Simulation summary

[r²SCAN+rVV10] Ti9Cd2Tl2Al2C5 in P-6m2: density = 6.61 g/cm³, energy above competing phases = 18 meV/atom, cohesive energy = 5.58 eV/atom, states at Fermi level = 0.34 per eV per atom
[DFT-r2SCAN] La12Cu11AuO36 in P-1: density = 7.43 g/cm³, energy above competing phases = 26 meV/atom, cohesive energy = 5.49 eV/atom, states at Fermi level = 0.06 per eV per atom
[r²SCAN+rVV10] Ba39TcBi16O16 in I4/mmm: density = 6.22 g/cm³, energy above competing phases = 84 meV/atom, cohesive energy = 4.36 eV/atom, states at Fermi level = 0.00 per eV per atom
[DFT-r2SCAN] Np4Te5 in I4/m: density = 8.36 g/cm³, energy above competing phases = 10 meV/atom, cohesive energy = 4.59 eV/atom, states at Fermi level = 0.54 per eV per atom
[DFT-r2SCAN] Nb15O37 in C2/m: density = 4.50 g/cm³, energy above competing phases = 3 meV/atom, cohesive energy = 6.76 eV/atom, states at Fermi level = 0.13 per eV per atom
[r²SCAN+rVV10] Ge in I-43m: density = 4.87 g/cm³, energy above competing phases = 113 meV/atom, cohesive energy = 3.95 eV/atom; vs observed: Ge (Fd-3m): cohesive energy = 372 kJ/mol (0 K); Ge (diamond cubic, Fd-3m): density = 5.35 g/cm³ (given as specific gravity)
[DFT-r2SCAN] Ti4Au2AlN2 in P63/mmc: density = 8.60 g/cm³, energy above competing phases = 53 meV/atom, cohesive energy = 5.43 eV/atom, states at Fermi level = 0.65 per eV per atom
[DFT-r2SCAN] Sc2WO6 in C2/c: density = 6.30 g/cm³, energy above competing phases = 76 meV/atom, cohesive energy = 6.81 eV/atom
[DFT-r2SCAN] Cu5Ta4O12 in C2/m: density = 7.24 g/cm³, energy above competing phases = 114 meV/atom, cohesive energy = 6.16 eV/atom, states at Fermi level = 0.04 per eV per atom
[r²SCAN+rVV10] InSbSe3 in Pnma: density = 5.80 g/cm³, energy above competing phases = -10 meV/atom, cohesive energy = 3.20 eV/atom; vs observed: InSbSe3 (α, orthorhombic): density = 6.16 g/cm³
[r²SCAN+rVV10] Mg4TeSe3 in P-43m: density = 3.45 g/cm³, energy above competing phases = 35 meV/atom, cohesive energy = 3.56 eV/atom
[rev-vdW-DF2] Si15As16P2S15 in P1: density = 3.27 g/cm³, energy above competing phases = 103 meV/atom
[DFT-r2SCAN] Ir6GaSn2B3 in P-62m: density = 14.08 g/cm³, energy above competing phases = 28 meV/atom, cohesive energy = 6.15 eV/atom, states at Fermi level = 0.33 per eV per atom
[DFT-r2SCAN] KFe10GaGe2As2 in Pm: density = 6.56 g/cm³, energy above competing phases = 132 meV/atom, cohesive energy = 4.05 eV/atom, states at Fermi level = 0.52 per eV per atom
[r²SCAN+rVV10] Nb2PdSe6 in Cmc21: density = 6.22 g/cm³, energy above competing phases = 9 meV/atom, cohesive energy = 4.60 eV/atom, states at Fermi level = 0.18 per eV per atom
[DFT-r2SCAN] ScCoRhGa in F-43m: density = 8.12 g/cm³, energy above competing phases = 47 meV/atom, cohesive energy = 4.93 eV/atom, states at Fermi level = 0.25 per eV per atom
[DFT-r2SCAN] Tm2Pt in Pnma: density = 12.53 g/cm³, states at Fermi level = 0.81 per eV per atom
[DFT-PBEsol] Hf32CuC28S8 in P3m1: density = 11.24 g/cm³, energy above competing phases = 64 meV/atom, states at Fermi level = 0.13 per eV per atom
[DFT-r2SCAN] Zn2Sn2As3N in C2: density = 5.81 g/cm³, energy above competing phases = 92 meV/atom, cohesive energy = 2.98 eV/atom
[r²SCAN+rVV10] CsNb6P3S6 in P-62m: density = 4.61 g/cm³, energy above competing phases = 13 meV/atom, cohesive energy = 5.68 eV/atom, states at Fermi level = 0.34 per eV per atom
[DFT-r2SCAN] BaRuO4 in Pna21: density = 5.01 g/cm³, energy above competing phases = 8 meV/atom, cohesive energy = 5.09 eV/atom
[DFT-r2SCAN] Nb2Mo4GaSb in Pmmm: density = 9.63 g/cm³, energy above competing phases = 58 meV/atom, cohesive energy = 5.25 eV/atom, states at Fermi level = 0.44 per eV per atom
[DFT-r2SCAN] K2NiSb2 in Cmcm: density = 4.04 g/cm³, energy above competing phases = 27 meV/atom, cohesive energy = 2.73 eV/atom
[r²SCAN+rVV10] KBiTeS in P21/m: density = 5.43 g/cm³, energy above competing phases = 25 meV/atom, cohesive energy = 3.08 eV/atom